Calculated properties

MoOCl4(ads) on a-Al2O3, OH site density 7.2 /nm², coverage 0.90 per nm², intact
functional: RPA@PBEsol//r²SCAN+rVV10
remark: not checked against measurements; one small patch, and a learned potential made the glass; the surface is metastable, as it has a lower form
adsorption energy (negative if bound): -1.32 eV

MoO2I2 adsorbed on Mo(110) precovered with 8.9 C per nm², 1.12 nm² cell
functional: r²SCAN+rVV10//rev-vdW-DF2
remark: the same calculation in rev-vdW-DF2 missed its lab check on clean surfaces; the surface itself rearranges; the layer rearranges into a higher form than its reference, and a lower one may exist; it may split as it lands; the layer has a lower arrangement that the search missed; may include a further rebuilding of the surface
adsorption energy (negative if bound): -7.14 eV

Ta(NtBu)(NEt2)3 adsorbed on amorphous HfO2 with 6.7 OH per nm², coverage 0.42 per nm², intact
functional: HSE06-D3//r²SCAN+rVV10
remark: not checked against measurements; one small patch, and a learned potential made the glass; at best metastable, as a reacted form is lower in r2SCAN+rVV10
adsorption energy (negative if bound): -1.77 eV

HfCl4 on the (101) surface of α-cristobalite SiO2 carrying 4.9 Si–H groups per nm², coverage 0.61 per nm², intact
functional: r²SCAN+rVV10
remark: not checked against measurements
adsorption energy (negative if bound): -0.39 eV

H2O on (2×1) Si0.5Ge0.5(100) with the dimer dangling bonds saturated by hydrogen, one H per dimer atom, coverage 0.82 per nm², intact
functional: RPBE-D3//r²SCAN+rVV10
remark: not checked against measurements; one random arrangement of the alloy
adsorption energy (negative if bound): -0.20 eV

TaCl5 at the mono-H-terminated Si(110) surface, one H per topmost Si, coverage 0.80 per nm², intact
functional: r²SCAN+rVV10
remark: not checked against measurements
adsorption energy (negative if bound): -0.46 eV

H2O adsorbed on Al-terminated Al3Ta(110)
functional: rev-vdW-DF2
remark: this method missed its lab check
adsorption energy (negative if bound): -0.55 eV

Pt(MeCp)Me3 adsorbed on Ru(0001), with a full layer of H in fcc hollows, coverage 0.99 per nm², intact
functional: r²SCAN+rVV10
remark: not checked against measurements
adsorption energy (negative if bound): -0.73 eV

enol tautomer of acetylacetone adsorbed on bare Rh(111), coverage 1.01 per nm², intact
functional: r²SCAN+rVV10
remark: this method missed its lab check
adsorption energy (negative if bound): -2.02 eV

atomic F adsorbed on Ni/Si-terminated NiSi(010) (axes b < a < c)
functional: optB88-vdW//rev-vdW-DF2
remark: the same calculation in rev-vdW-DF2 missed its lab check
adsorption energy (negative if bound): -5.44 eV
formation energy (against HF(g) and H2(g)): -1.65 eV

SiMe3(NMe2) adsorbed on bare β-Si3N4(0001), coverage 0.67 per nm², intact
functional: HSE06-D3//r²SCAN+rVV10
remark: not checked against measurements; the surface is metastable, as it has a lower form; at best metastable, as a reacted form is lower in r2SCAN+rVV10
adsorption energy (negative if bound): -2.62 eV

WF6 adsorption complex on an isolated two-dimensional WSe2 single layer, coverage 0.66 per nm², intact
functional: RPBE-D3//r²SCAN+rVV10
remark: not checked against measurements; the gap nearly closes, so it's sensitive to the cell and method
adsorption energy (negative if bound): -0.37 eV